Simulation summary

With r2SCAN meta-GGA, we obtain for orthorhombic BaSn (space group Cmcm) an E_form of -0.85 eV atom⁻¹. With r2SCAN meta-GGA, we obtain for tetragonal BaGa₃Al₂ (space group I4/mmm) an E_form of -0.28 eV atom⁻¹.